r2SCAN+rVV10 on rescaled r2SCAN geometries predicts that the bound P–vacancy pair, with the vacancy on the Ni site, in nickel monoaluminide (NiAl) [Pm-3m, cubic] (P with 8 Al and 6 Ni neighbors) (remark: not checked against measurements) has a vacancy trapping energy of interstitial phosphorus neglecting zero-point energy (positive when trapping is favorable) of 3.27 eV and a vacancy trap binding energy for the phosphorus interstitial (attraction positive, r2SCAN ZPVE included) of 3.30 eV.
r2SCAN predicts that the bound P–vacancy pair, with the vacancy on the Al site, in scandium trialuminide (Al₃Sc) [Pm-3m, cubic] (P with 4 Sc and 8 Al neighbors) (remark: not checked against measurements) has a vacancy trapping energy of interstitial phosphorus neglecting zero-point energy (positive when trapping is favorable) of 3.03 eV and a vacancy trapping energy of interstitial phosphorus with zero-point correction (positive when trapping is favorable) of 3.05 eV.